* trigonal Cu2InGaO4 [No. 164]: DFT-r2SCAN gap slope with pressure 24.2 meV/GPa, calculated gap slope with log volume -3.46 eV, calculated least direct gap slope with log volume -4.19 eV, hydrostatic bulk modulus 143 GPa